Computed values

When triclinic C14H19N3O3 (P-1, No. 2) is calculated with r2SCAN+rVV10, the average atomic basin volume of carbon from Bader analysis is 7.8 Å^3, the average atomic basin volume of hydrogen from Bader analysis is 6.1 Å^3, the average atomic basin volume of oxygen from Bader analysis is 17.6 Å^3 and the average atomic basin volume of nitrogen from Bader analysis is 15.0 Å^3. We ran r²SCAN on monoclinic RbAcPdO3 (C2/m, No. 12) and found that its average atomic basin volume of rubidium from Bader analysis is 24.9 Å^3, its average atomic basin volume of palladium from Bader analysis is 17.8 Å^3, its average atomic basin volume of actinium from Bader analysis is 21.4 Å^3 and its average atomic basin volume of oxygen from Bader analysis is 14.2 Å^3. We ran r²SCAN on hexagonal Y3Mg3Pd2Pt (P-62m, No. 189) and found that its average atomic basin volume of yttrium from Bader analysis is 17.1 Å^3, its average atomic basin volume of magnesium from Bader analysis is 7.6 Å^3, its average atomic basin volume of palladium from Bader analysis is 37.7 Å^3 and its average atomic basin volume of platinum from Bader analysis is 44.4 Å^3. When monoclinic CaPd2Si3 (C2/m, No. 12) is calculated with r²SCAN, the average atomic basin volume of calcium from Bader analysis is 13.0 Å^3, the average atomic basin volume of palladium from Bader analysis is 20.0 Å^3 and the average atomic basin volume of silicon from Bader analysis is 15.9 Å^3. When Rb3Y2SbTe6 (C2/m) is calculated with r2SCAN+rVV10, the average atomic basin volume of rubidium from Bader analysis is 29.8 Å^3, the average atomic basin volume of yttrium from Bader analysis is 16.8 Å^3, the average atomic basin volume of antimony from Bader analysis is 25.1 Å^3 and the average atomic basin volume of tellurium from Bader analysis is 49.1 Å^3. When orthorhombic SrPt5Al2 (Immm, No. 71) is calculated with r²SCAN, the average atomic basin volume of strontium from Bader analysis is 17.3 Å^3, the average atomic basin volume of platinum from Bader analysis is 22.7 Å^3 and the average atomic basin volume of aluminum from Bader analysis is 5.2 Å^3. We ran r²SCAN on κ-Zr9Mo4B and found that its average atomic basin volume of zirconium from Bader analysis is 18.5 Å^3, its average atomic basin volume of molybdenum from Bader analysis is 22.7 Å^3 and its average atomic basin volume of boron from Bader analysis is 19.3 Å^3. When tetragonal Cr2FeZnN (P4/mmm, No. 123) is calculated with r²SCAN, the average atomic basin volume of chromium from Bader analysis is 11.2 Å^3, the average atomic basin volume of iron from Bader analysis is 11.9 Å^3, the average atomic basin volume of zinc from Bader analysis is 15.6 Å^3 and the average atomic basin volume of nitrogen from Bader analysis is 9.2 Å^3.